With PET-MAD-S 1.6 (machine-learned potential), we obtain for Mg3W2N6 [I4/mmm, no. 139] (remark: without LO-TO splitting) a top zone-centre optical mode of 1069 1/cm.
Calculations on Li2SrGeSe4 [I-42m, no. 121] (at a pressure of 1.5 GPa) with DFT-HSE06 yield a computed smallest direct gap of 2.219 eV and a median optical transition energy of 6.676 eV.
Calculations on RhCu3 [I4/mmm, no. 139] (+2.4% [100]/[001] shear strain) with DFT (LDA) yield a computed bandgap energy of 0.00 eV.
With DFT-HSE06, we obtain for Na2TlPSe4 [I-42m] a mass per unit volume of 4.299 g/cc, a mean nearest-neighbour distance of 2.530 Å, an a of 7.441 Å, a lattice parameter c of 8.332 Å and a mean first-shell distance at the Se site of 2.204 Å.
With DFT-HSE06, we obtain for Mo10B4AsP [I422, no. 97] (-1% axial strain in the [100] direction) an average DOS within approximately ±0.4 eV of the Fermi level of 0.508 states/eV per atom, a total energy per atom referenced to zero strain of 1.260 meV per atom and a σ (uniaxial, tension positive) of -3.569 GPa.
Calculations on BaLuCuS2Te [Cmcm, no. 63] with PET-OMAD-S (machine-learned potential) yield a mean atomic volume of 25.6 Å3/atom.
With SCAN, we obtain for KCNS [Pbcm, no. 57] (remark: doubtful) a harmonic average of the effective mass of holes over crystal directions of 1.423 mₑ.
With MACE-MPA-0 (machine-learned potential), we obtain for Pb2MgSTeSe [Cm, no. 8] a mean atomic volume of 28.3 Å3/atom.
Calculations on Zr3CoPd2Ge3 [Amm2, no. 38] with DFT-r2SCAN yield a mean atomic volume of 16.6 Å3/atom.
Calculations on Li6PO5I [F-43m, no. 216] with rSCAN yield a strong-absorption onset (α = 10 μm⁻¹) of 6.733 eV, an optical reflectance for 589 nm light of 7.810 %, an optical constant n at 589 nm of 1.776, an extinction coefficient at 589 nm of 0.000, an optical constant n at 193 nm of 2.337 and an extinction coefficient at 193 nm of 0.072.
Calculations on Ti7AlN2 [Fm-3m, no. 225] with BLYP yield an average DOS within approximately ±0.2 eV of the Fermi level of 1.071 states/eV per atom.
With LAK, we obtain for La2Ag3Al4Ge [P-4m2, no. 115] (remark: doubtful: it includes the strain energy of another functional's geometry) a formation energy from the elements of -0.32 eV atom⁻¹.